We ran DFT (PBEsol) on the Ti-Ir compound TiIr3 (space group Pm-3m, cubic) (using the TiNi3 cell parameters) and found that its lowest Γ-point phonon frequency excluding acoustic modes (imaginary reported as negative) is 208.8 cm^-1, its electron-phonon coupling strength λ is 0.256 and its mean free path le of conduction electrons at 300 K is 18.39 nm. We ran r2SCAN meta-GGA on ZnCdH2O2F2 (space group Pm) and found that its lowest Γ-point phonon frequency excluding acoustic modes (imaginary reported as negative) is 75.36 cm^-1, its direction-averaged optical dielectric constant is 2.884 and its long-wavelength refractive index n∞ averaged over polarisation directions is 1.698.